Computed values

HISS gives a Si vacancy with 2 N in place of 2 C beside it near the interface of SiO2 on the polar faces of 4H-SiC (3.2 Å into the 4H-SiC from interface 1, the Si face, (0001), of 4H-SiC against SiO2) (remark: one site in one model; the defect moves or rebonds away from this site; a broken-symmetry spin state; not checked against measurements) a passivation reaction energy (negative if exothermic) exchanging atoms with N2 molecules and graphite (Fermi level at mid-gap of 4H-SiC) of -6.22 eV.